formula & symmetry & case & functional & remark & result \\
\hline
K4BeP2 & R-3m & Ge substituting for P, 1 in 14 & EV93 & - & calculated largest spacing between adjacent energy levels near the Fermi level 1.130 eV; calculated energy separation between the highest filled and lowest empty states 0.000 eV \\
Ag2CuSnTe4 & I-42m & neutral H(i) center, 32 atoms per supercell, pure elements as reference & BEEF-vdW & doubtful: it includes the strain energy of another functional's geometry & ΔEf 0.77 eV \\
ordered YTe0.5S0.5 & R3m & I(Te) center, sublattice concentration 1/13 & r2SCAN & - & unit cell dimension a 4.023 Å; c-axis length 21.42 Å; average of the 6 shortest interatomic distances from the doping site 3.189 Å; atomic volume change ΔΩ/Ω0 0.073 % \\
Sr3Rh4Zn2 & - & film, in (001) orientation,, around 8 Å in thickness, indices relative to the ordered structure's axes & MS0 & - & vacuum work function 2.79 eV \\
MnFe3Ni3 & R3m & - & r2SCAN & - & unit cell dimension a 2.552 Å; c-axis length 43.47 Å \\
ordered Sn0.5Si3.5C & Cm & neutral Li(i) center, 30 atoms per supercell, pure elements as reference & r2SCAN & - & ΔEf 0.32 eV \\
YLuO3 & R-3 & (0001)-oriented surface, 9.9 Å slab & HSE06 & - & surface energy 1.51 J/m2 \\
InAl2 & P-3m1 & Ga substituting for Al, 1 in 18 & PBEsol & - & density of electronic states g(E) within roughly 0.4 eV on either side of the Fermi level 0.423 states/eV per atom \\
NiCu2Al3 & P4/mmm & (110)-oriented surface, 10.4 Å slab & r2SCAN & - & average nearest-neighbor distance 2.490 Å; film thickness t from the outermost nuclear positions 8.458 Å; minimum nearest-neighbour distance 2.381 Å \\
MoO2 & Fm-3m & (110)-oriented surface, 8.7 Å slab & PBEsol & doubtful: two programs disagree under PBEsol & largest atomic spin magnetic moment 1.366 μ_B \\
Cd3HgSe2Te2 & Cmm2 & As(Te) center, sublattice concentration 1/8 & HSE06 & doubtful & substitutional energy 1.82 eV \\
MgScIr2Ga2 & P-3m1 & (11-20) surface, 4.3 Å film & HSE06 & doubtful & density of electronic states g(E) within roughly 0.2 eV on either side of the Fermi level 0.301 states/eV per atom \\
Y2HoCs3Se6 & C2/m & - & r2SCAN & doubtful & effective mass of electrons 9.05 m_0 \\
Sr2TeBr2 & R-3m & 2D sheet, thickness 1 layer & r²SCAN+D3(BJ) & - & cleavage energy Ecl 0.17 J/m2 \\
PbGe2Br6 & R-3m & neutral Ge(Pb) center, 36-atom supercell & HSE06 & doubtful: the cells may differ in a second way, such as a distortion that only some of them made, so their differences needn't come from the stated change & calculated largest spacing between adjacent energy levels near the Fermi level 2.935 eV; calculated energy separation between the highest filled and lowest empty states 2.935 eV \\
Li2SrAsH & Cmcm & neutral V(Sr) center, 40-atom supercell & HSE06 & doubtful & net μ_spin per cell 0.000 μ_B \\
KCd2Zn2As3 & R-3m & P(As) center (4-fold site), sublattice concentration 1/12 & PBEsol & - & calculated energy separation between the highest filled and lowest empty states 0.000 eV \\
PtNi2Si3 & R3m & (11-20)-oriented surface, 3.7 Å slab & MS0 & doubtful: the cells may differ in a second way, such as a distortion that only some of them made, so their differences needn't come from the stated change & vacuum work function 4.82 eV \\
YCoAl2 & Cmcm & (001) surface, 10.5 Å film & r²SCAN+rVV10+SOC & - & density of electronic states g(E) within roughly 0.2 eV on either side of the Fermi level 0.608 states/eV per atom \\
SrInAlTe4 & P4/nbm & (100)-oriented surface, 4.1 Å slab & PBEsol & - & valence band maximum below the vacuum level 5.48 eV \\
SnAt2 & C2/m & - & r²SCAN+rVV10 & - & unit cell dimension a 7.850 Å; cell length b 4.536 Å; c-axis length 14.71 Å; D_calc 6.942 g/cc; average nearest-neighbor distance 3.262 Å; average distance between Sn and its 6 nearest neighbours 3.263 Å \\
SrAl2Te4 & - & (100) film, about 12 Å thick (on the ordered crystal's own axes) & WC & - & calculated band gap 1.77 eV \\
Ir3Ge & I4/mcm & Ru substituting for Ir (12-fold site), 16.7% Ru & optB88-vdW & - & density of electronic states g(E) within roughly 0.4 eV on either side of the Fermi level 0.928 states/eV per atom \\
CrVP2O8F2 & P-1 & neutral O vacancy (site 1 of 4), 28-atom cell, from the pure elements & r2SCAN & doubtful: it includes the strain energy of another functional's geometry & ΔEf 2.51 eV \\